copper (Fm-3m), Ti-H pair (Ti on Cu's site and interstitial H), 108-site supercell, 1.96 Å apart, sharing 4 host neighbours, H beside 5 Cu | r2SCAN | relaxation volume change ΔV$_{rel}$ on pairing: 0.2 Å3 | largest shift in position of any host atom: 0.09 Å | Bader charge on Ti: 1.39 e | d$_{min}$(Ti-Cu): 2.54 Å | offset Δr(Ti) from the lattice site: 0.06 Å | Bader charge on H: -0.36 e